r²SCAN+D3(BJ) run on monoclinic HfSTe in P21/m finished: unit-cell parameter a = 6.558 Å, b = 3.809 Å, length of lattice vector c = 6.692 Å
r²SCAN+rVV10 run on tetragonal V-Mo compound V5Mo3 in P4/mmm, (110) face, film 4.3 angstroms in thickness finished: electronic DOS in a window of about ±0.2 eV centered on the Fermi energy = 1.486 states/eV per atom